First-principles data

Within PBEsol, the (11-20) surface of CdHg4Se2Te3 [R3m] (4.5 Å film) is found to have a surface energy per unit area of 0.2 J m⁻².
Within r²SCAN, ordered Rh4Ni3Sn0.5Ge0.5 [Cmmm] (remark: doubtful) is found to have a Debye temperature from elastic constants of 375.8 K.
Hf4CN [I41md] was studied in PET-MAD-S 1.6 (machine-learned potential), where its lowest optical-branch frequency at the BZ center (negative for an imaginary mode) equals 31.05 cm^-1.
Within r²SCAN, the (11-20) surface of RbNbCl6 [R-3m] (19.2 Å film) is found to have a VBM depth below vacuum of 7.6 eV.
Within rev-vdW-DF2, ordered ZnS0.25Se0.5Te0.25 [R3m] is found to have a computed lowest direct bandgap of 0.228 eV.
Within HISS, Mn3Fe3Ni4(110) surface [P4/mmm] (3.5-Å-thick slab) is found to have a net magnetization of 2.6 μB per atom.
Within r²SCAN, the (111) surface of Tl2PtCl6 [Fm-3m] (22.4 Å film) is found to have a surface energy per unit area of 0.1 J m⁻².
Within PBEsol, MnRh6Cd5 [Cmmm] is found to have a near-Fermi-level density of states (DOS, window half-width ≈ 0.4 eV) of 0.871 states/eV per atom, a spin polarization near the Fermi level of 21.39 % and a largest single-site spin moment (m_max) of 3.211 μ_B.